Simulation summary

formula & symmetry & system & method & remark & result & observed \\
\hline
iron monosilicide (FeSi) & P6_3/mmc & hexagonal wurtzite as starting point & DFT (LDA) & doubtful & formation energy 0.14 eV/atom & FeSi (P213): formation enthalpy -80.3 kJ/mol, or -0.416 eV/atom (298 K) \\
LaRhSi3 & I4mm & strained +2.4% in shear between [100] and [001] & DFT-PBEsol & - & mean nearest-neighbor separation 2.513 Å; shortest Rh–neighbor distance in the first coordination shell 2.362 Å; largest Rh–ligand distance in the first coordination shell 2.375 Å & - \\
GaAlO3 & R-3c & - & DFT-PBEsol & - & density 5.207 g cm⁻³; mean nearest-neighbor separation 1.843 Å; length of lattice vector a 4.952 Å; c lattice constant 13.04 Å; mean distance between the gallium site and the 12 closest atoms 2.562 Å & - \\
CdZn2O3 & P63mc & +2.4% uniaxial strain along [0001] & DFT (r2SCAN) & - & elastic strain energy 3.379 meV/atom; tension-positive uniaxial stress 3.552 GPa & - \\
BaSnTe2 & R-3m & - & revPBE & - & lowest zone-centre optic mode frequency (negative when imaginary) 45.60 1/cm & - \\
LaY & P-6m2 & under an applied pressure of 4 GPa & DFT-PBEsol & - & electronic DOS in a window of about ±0.2 eV centered on the Fermi energy 1.509 states/eV per atom & - \\
ordered SnS0.75Se1.25 & Cm & +2% (100) biaxial strain, out-of-plane dimension fixed & HSEsol & - & calculated bandgap 1.20 eV & - \\
Sc2AlN3 & P-3m1 & +1% [1-100] uniaxial strain & DFT-PBEsol & without LO-TO splitting & maximum zone-center phonon frequency (no LO-TO splitting) 694 1/cm & - \\
Sc5AlN6 & C2/m & +1% [100] uniaxial strain & DFT-PBEsol & doubtful: the gap is so narrow that the bands may be crossed or inverted & calculated bandgap 0.08 eV & - \\
CrPSe4 & - & sheet, ε_biax = +2.4% in plane & DFT-PBEsol & - & magnetic moment 0.50 μB per atom & - \\
ordered Ga0.5Al0.5N & Cm & -1% isotropic strain within the (100) plane & DFT-PBEsol & - & elastic strain energy 2.642 meV/atom; mean in-plane stress σ_∥ (positive = tensile) -3.796 GPa & - \\
ordered InP0.5As0.5 & P-4m2 & +1.5% [001] uniaxial strain & PET-OMAD-S (machine-learned potential) & - & elastic strain energy 0.900 meV/atom; tension-positive uniaxial stress 0.752 GPa & - \\
InGaAlAs3 & Pmm2 & - & DFT-PBEsol & - & electron band mass 0.04 m0 & - \\
YTi2TaO8 & I-4m2 & - & DFT-PBE & - & electron band mass 1.07 m0 & - \\
Pb2HfZrO6 & I4mm & +1% biaxial strain in the (110) plane & DFT (r2SCAN) & - & length of lattice vector a 5.845 Å; c lattice constant 8.536 Å; density 8.885 g cm⁻³; mean nearest-neighbor separation 2.134 Å; shortest Hf–neighbor distance in the first coordination shell 1.972 Å; largest Hf–ligand distance in the first coordination shell 2.272 Å & - \\
LuScNi12P7 & P-6 & - & DFT-PBE & - & formation energy -0.77 eV/atom & - \\
LaPd5 & P6/mmm & - & rSCAN & - & electronic DOS in a window of about ±0.2 eV centered on the Fermi energy 0.793 states/eV per atom & - \\
TlMnF3 & Pm-3m & - & DFT (r2SCAN) & not the ground state & B_0 78 GPa & - \\
Ca2SO & P4/mmm & - & DFT (r2SCAN) & - & calculated min. direct gap 2.754 eV & - \\
HfNbN2 & P3m1 & - & WC & - & calculated bandgap 0.00 eV & - \\
TiSiC2 & P3m1 & P3m1 ordered phase, 12% dissimilar pairs & DFT-PBE & - & density 3.516 g cm⁻³; mean nearest-neighbor separation 1.947 Å; length of lattice vector a 3.207 Å; c lattice constant 21.21 Å & - \\
TiSnS4 & P-3m1 & +1.6% isotropic strain within the (0001) plane & DFT (LDA) & - & elastic strain energy 5.192 meV/atom; mean in-plane stress σ_∥ (positive = tensile) 2.577 GPa & - \\
BN & Fm-3m & - & GW (G0W0 from PBE) & - & calculated bandgap 1.63 eV & BN (h-BN, P63/mmc): band gap 5.9 eV (approximate) \\
LaRh2B2C & I4/mmm & - & DFT-PBE & - & V/N 13.1 Å3/atom & - \\